{"formula": "TaSSe", "case": "sheet", "xc": "optB88-vdW", "remark": "doubtful", "work function φ [eV]": 5.71}
{"formula": "Ba2TiNbSe6", "sg": "P-3m1", "xc": "PBEsol", "E_f [eV/atom]": -1.43}
{"formula": "CdAl4O7", "sg": "C2/c", "case": "uniaxially strained by +2.4% along [100]", "xc": "rSCAN", "elastic strain energy [meV atom⁻¹]": 2.649, "uniaxial tensile stress (negative in compression) [GPa]": 3.134}
{"formula": "VWFe21C6", "sg": "F-43m", "xc": "PBE", "E_f [eV/atom]": -0.01}
{"formula": "GeSiO4", "sg": "Cm", "case": "(100)-plane biaxial strain: -3%, cell clamped out of plane", "xc": "PBE", "electron effective mass [mₑ]": 0.64}
{"formula": "Bi2S2Te", "sg": "I4/mmm", "case": "under 2 GPa pressure", "xc": "PBEsol", "mean atomic volume [Å3/atom]": 25.8}
{"formula": "SnGeSb4Te8", "case": "sheet, uniaxially strained by +2% along a shortest lattice vector, transverse dimensions unchanged", "xc": "HSE03", "ionization energy [eV]": 5.05}
{"formula": "WMoS4", "case": "sheet", "xc": "HSEsol", "remark": "doubtful: the step to a band edge, which was taken from another method's bands, may not hold here", "ionization energy [eV]": 6.15}